GaAlAsSb (R3m), -3% equibiaxial strain in (0001)
functional: DFT (LDA)
calculated band gap: 0.00 eV